Computed values

| Formula | System | Functional | Remark | Result |
|---|---|---|---|---|
| CH₃CH₂O on acac-precovered Ru(0001) (2.5 acac/nm²) | 1.59 nm² cell, acac: acetylacetonate | rev-vdW-DF2 | this method missed its lab check on clean surfaces; an adsorbed state may be short-lived | formation energy (gas-phase references: CH₄, H₂O, H₂) 1.02 eV |
| SiH₃SiH₂SiH₂ on Mo₃Si(110) with Si termination and an Cl precoverage of 8.9 per nm² | 1.35 nm² cell | RPBE//rev-vdW-DF2 | the same calculation in rev-vdW-DF2 missed its lab check on clean surfaces; the surface itself rearranges; the layer rearranges into a higher form than its reference, and a lower one may exist; an adsorbed state may be short-lived | E_form using SiH₄ gas and H₂ gas as references 1.73 eV |
| HCOO* on Cl-precovered Rh(211), 5.6 Cl nm⁻² | 1.07 nm² cell | rev-vdW-DF2 | this method missed its lab check on clean surfaces | formation energy (gas-phase references: H₂O, CH₄, H₂) 1.63 eV; change in adsorbate binding energy from the clean surface (positive = weakened, negative = strengthened) 0.93 eV |
| O interstitial near the amorphous HfO₂/amorphous InGa₃Zn₂O₈ interface | 0.1 Å into the amorphous HfO2 from interface 2, bonded to 1 In + 2 O at charge +2, bonded to 2 Ga + 1 In + 1 Zn at charge -2, Fermi level at the VBM of amorphous InGa3Zn2O8, against O2 molecules | HISS | one site in one model; its depth differs with its charge; not checked against measurements | defect formation energy in charge state +2 -2.12 eV |
| near-interface Si vacancy, HfO₂/SiO₂ on (001) Si | 4.4 Å into the Si from interface 1, the upper (001) face of Si against SiO2, at a site bonded to 4 Si, Fermi level at the VBM of Si, against Si | HISS | one site in one model; the defect moves or rebonds away from this site; not checked against measurements | defect formation energy in charge state -2 6.78 eV |
| AlH(N(CH₃)₃)/Ni₂Al₃(101̄1) (Al-terminated) | - | RPBE//rev-vdW-DF2 | the same calculation in rev-vdW-DF2 missed its lab check | reaction energy to form it from solid aluminum and gaseous CH₄, NH₃ and H₂ 2.58 eV |
| SiF adsorbed on Si-terminated ZrSi2(021) (axes c < a < b) | - | r2SCAN+rVV10//rev-vdW-DF2 | the same calculation in rev-vdW-DF2 missed its lab check | formation energy (gas-phase references: HF, SiH₄, H₂) -2.04 eV |
| CH₂CH₂I on the (110) surface of molybdenum precovered with 2.9 (CH₃)₃CN species per nm² | 1.75 nm² cell | RPBE//rev-vdW-DF2 | the same calculation in rev-vdW-DF2 missed its lab check on clean surfaces; an adsorbed state may be short-lived | formation energy (gas-phase references: CH₄, HI, H₂) 2.51 eV |
| Ni* on Si-terminated NiSi₂(111) pre-covered with 7.8 Si nm⁻² | 1.15 nm² cell | RPBE//rev-vdW-DF2 | the same calculation in rev-vdW-DF2 missed its lab check on clean surfaces | E_f vs. bulk Ni -0.44 eV; change in adsorbate binding energy from the clean surface (positive = weakened, negative = strengthened) -0.04 eV |
| O vacancy near the interface of SiO2 on Si3N4 (model 2) | 1.3 Å into the amorphous SiO2 from interface 1, at a site bonded to 2 Si, Fermi level at the VBM of amorphous Si3N4, against O2 molecules | HISS | one site in one model; not checked against measurements | defect formation energy in charge state 0 6.35 eV |
| Zr_Al near the a-ZrO₂/a-Al₂O₃ interface | 0.8 Å into the amorphous Al2O3 from interface 1, at a site bonded to 5 O, Fermi level at the VBM of amorphous ZrO2, against hcp Zr and fcc Al | HISS | one site in one model; includes a wider rearrangement of the stack; not converged with the cell's size; a hybrid's energy for a metal is a doubtful reference; not checked against measurements | defect formation energy in charge state +1 -4.04 eV; defect formation energy in charge state 0 0.79 eV; defect formation energy in charge state -1 6.00 eV |
| self-trapped holes (a peroxide at charge +2) in amorphous Ga-Zn oxide (Ga:Zn = 5:1) | on atoms within a few Å of an O site at the top of the valence band, originally bonded to Ga at 1.82 Å, Ga at 1.86 Å, Ga at 1.92 Å, Fermi level at the conduction band minimum, against the perfect film | HISS | a learned potential made the glass; not checked against measurements, and a related check on crystals missed; one site in one model | formation energy in charge state +2 6.10 eV |
| atomic H adsorbed on Si-terminated IrSi(011) (axes b < a < c) precovered with 10.2 P per nm² | 1.57 nm² cell | RPBE//rev-vdW-DF2 | the same calculation in rev-vdW-DF2 missed its lab check on clean surfaces; the surface itself rearranges | ΔE_form, H₂(g) reference 0.00 eV; change in adsorbate binding energy from the clean surface (positive = weakened, negative = strengthened) 0.23 eV |
| O interstitial near the amorphous Al₂O₃/amorphous In₃GaZn₂O₈ interface | 0.3 Å into the amorphous Al2O3 from interface 1, bonded to 3 Al at charge 0, bonded to 3 Al + 1 In at charge -2, Fermi level at the VBM of amorphous In3GaZn2O8, against O2 molecules | HISS | one site in one model; not checked against measurements | defect formation energy in charge state -2 6.22 eV |
| Ti(CH3)Cp adsorbed on Si/Ti-terminated Ti5Si3(0001) | - | optB88-vdW//rev-vdW-DF2 | the same calculation in rev-vdW-DF2 missed its lab check; the program warned about an electronic state | formation energy with Ti(s), CH₄(g) and H₂(g) as reference states 3.32 eV |
| PH adsorbed on Al/Cu-terminated θ-CuAl₂(101) | - | r2SCAN+rVV10//rev-vdW-DF2 | the same calculation in rev-vdW-DF2 missed its lab check | E_form using PH₃ gas and H₂ gas as references -0.86 eV |